Calculated properties

tetragonal Na₂InGaSe₄ [I4̄, tetragonal] / PBE0-1/3 / calculated smallest direct gap 3.835 eV
monoclinic In₄AlSb₃P₂ [Cm, monoclinic] / PBEsol (remark: doubtful: the gap is so narrow that the bands may be crossed or inverted) / calculated band gap 0.0 eV
monoclinic MgAg₂ [C2/c, monoclinic] / LDA (remark: doubtful: it includes the strain energy of another functional's geometry) / formation energy -0.2 eV per atom
tetragonal Ta₇Ir [I4/mmm, tetragonal] / HSE03 / volume 17 Å³ per atom
rhombohedral Mn₂YBiO₆ [R3, rhombohedral], constrained to the Mg₂YBiO₆ lattice / HSE06 / calculated band gap 0.5 eV
cubic Ca₆SnS₈ [Fm3̄m, cubic] / HSE06 (remark: without LO-TO splitting) / highest zone-center phonon frequency 286 cm⁻¹
monoclinic Mn₄S₃Se [Cm, monoclinic] / PET-OMat-S (machine-learned potential) (remark: not the ground state) / bulk modulus 52 GPa
SrZrRhAl [F-43m] / HSE06 / calculated smallest direct gap 1.305 eV / hole mass (harmonic mean over directions) 0.279 m_e
triclinic Ba₇CaCd₂ [P1, triclinic] / MACE-MPA-0 (machine-learned potential) / bulk modulus 12 GPa
rhombohedral Al₇PAs₄Sb₂ [R3m, rhombohedral] / r²SCAN / hole mass (harmonic mean over directions) 0.280 m_e
monoclinic PtPdIn [C2/m, monoclinic] / r²SCAN+SOC / volume 17 Å³ per atom
tetragonal Ba₂Ca₂Sb₂O [I4/mmm, tetragonal] / r²SCAN (remark: doubtful) / lattice thermal conductivity along the c axis at 300 K 1.453 W/(m K)